## MgAs2O6 (space group C2/m)
PBEsol results
remark: doubtful: two programs disagree under PBEsol
static dielectric constant: 19.4

## Bi2SrBaO2Se3 (space group Cm)
PBEsol results
remark: doubtful
static dielectric constant: 36.9

## V2SrO6 (space group C2/m), pressurized to 4 GPa
r2SCAN results
static dielectric constant: 22.4

## MgCaRb2Sb2 (space group P-4m2)
r2SCAN+D3(BJ) results
static dielectric constant: 10.4